PtFeMn₂ (space group I4̄m2)
functional: r²SCAN
resistivity times mean free path along worst axis: 14.4 ×10⁻¹⁶ Ω m²
spin polarisation of current: 5 %